Computed values

H$_{3}$O⁺-assisted Si–O scission of Si(NH$_{2}$)$_{2}$(OH)-OSiH$_{3}$ (SiON cluster model) by HF in water, associative route in 1 M pre-associated etchant with 3 extra explicit solvent waters / ωB97M-V/C-PCM//B3LYP-D4 (remark: this method missed its lab check; the change with temperature is unreliable; probably overstates the barrier, as another protonated group would leave first) / log10 of the per-bond transition state theory rate in s⁻¹ at 80 °C with 1 M preformed etchant complex: 7.6